W(110) surface covered by half a monolayer of oxygen on triply coordinated sites in a (2×1) pattern, MoCl5 adsorbed on a full inhibitor layer of butanethiol (bound by BuSH → C4H9S* + ½ H2; 5.3 per nm²), 1.70 nm² supercell, gas pressure 10 Pa | transition-state theory on optB88-vdW//r²SCAN+rVV10 (remark: not checked against measurements; each molecule is taken to wait as the bound ion; the adsorbed precursor is ionized, so this holds only at about one per cell; with estimated vibrations) | log10(equilibrium coverage) of the molecularly adsorbed species at 400 °C, as a fraction of sites and with reactions neglected: -3.6
Ru(0001) (clean surface), tricarbonyl(trimethylenemethane)ruthenium adsorbed on a full inhibitor layer of butylsilane (bound by SiH3(nBu) → SiC4H10* + H2; 6.3 per nm²), 1.57 nm² supercell, gas pressure 10 Pa | transition-state theory on r²SCAN+rVV10 (remark: not checked against measurements; the reference layer relaxed to a lower form; with estimated vibrations) | log10(equilibrium coverage) of the molecularly adsorbed species at 250 °C, as a fraction of sites and with reactions neglected: -10.7
hydroxylated monoclinic HfO2(-111) slab with a terminal OH density of 2.3 nm⁻² and a bridging OH density of 2.3 nm⁻², tricarbonyl(trimethylenemethane)ruthenium adsorbed, 1.31 nm² supercell, gas pressure 10 Pa | transition-state theory on HSE06-D3(BJ)//r²SCAN+rVV10 (remark: not checked against measurements) | log10(equilibrium coverage) of the molecularly adsorbed species at 250 °C, as a fraction of sites and with reactions neglected: -5.7
bare TiN(100), bis(ethylcyclopentadienyl)ruthenium adsorbed on a full inhibitor layer of octylphosphonic acid (bound by OctPO3H2 → PC8H18O3* + ½ H2; 5.0 per nm²), less one molecule per cell,, 1.78 nm² cell, gas at 10 Pa | transition-state theory on r²SCAN+rVV10 (remark: not checked against measurements; its electronic state is in doubt; with estimated vibrations) | log10(equilibrium coverage) of the molecularly adsorbed species at 250 °C, as a fraction of sites and with reactions neglected: -9.5